First-principles data

gaseous Ti(NEt2), name: (diethylamido)titanium; ωB97M-V//ωB97X-D3(BJ); Ti 4s share of the extra electron's orbital in the relaxed anion: 77 %; Ti 3d share of the extra electron's orbital in the relaxed anion: 5 %; share of the extra electron's orbital in the relaxed anion that lies outside the free atoms' occupied shells: 17 %; root-mean-square radius of the extra electron's orbital in the relaxed anion: 2.7 Å